First-principles data

Sr2CrRuO6 in P4/mcc by r2SCAN+U -> maximum on-site magnetic moment 2.25 μB, magnetic polarization J 0.00 T, ferromagnetic stabilization energy relative to the lowest competing magnetic order -213 meV per magnetic atom
Al6Ni4Y3Ca3O24 in R-3c by r2SCAN -> maximum on-site magnetic moment 0.88 μB, magnetic polarization J 0.03 T, ferromagnetic stabilization energy relative to the lowest competing magnetic order 16 meV per magnetic atom
OsTi2O6 in P21/c by r2SCAN+U -> maximum on-site magnetic moment 0.78 μB, magnetic polarization J 0.00 T, ferromagnetic stabilization energy relative to the lowest competing magnetic order -153 meV per magnetic atom
ReK2Cl2F4 in Cmc21 by r2SCAN -> maximum on-site magnetic moment 1.43 μB, magnetic polarization J 0.00 T, ferromagnetic stabilization energy relative to the lowest competing magnetic order -1 meV per magnetic atom